Calculated properties

Compound  Space group  Method  Average electron effective mass [m_e]
CsK<sub>3</sub>Au<sub>4</sub>  R-3m, No. 166  DFT-r2SCAN  0.27
BaCoIrO<sub>6</sub>  P312, No. 149  r2SCAN+U  2.50
Rb<sub>3</sub>NiO<sub>3</sub>  C2/m, No. 12  r2SCAN+U  40.00
Ba<sub>2</sub>TeCl<sub>2</sub>  P-3m1, No. 164  r2SCAN+rVV10  0.66